First-principles data

## Ga5NAs4 in Imm2
TM results
D(E) averaged from about 0.2 eV below to about 0.2 eV above E_F: 0.018 states/eV per atom

## Cu2As in Fm-3m
GGA-PBEsol results
formation energy: 0.05 eV per atom